Calculated properties

| Formula | Space group | Theory | Mean density of states in a window of roughly ±0.2 eV centred on E_F [states/eV per atom] |
|---|---|---|---|
| orthorhombic Ni5PdSi3 | #38 | OFR2 | 0.296 |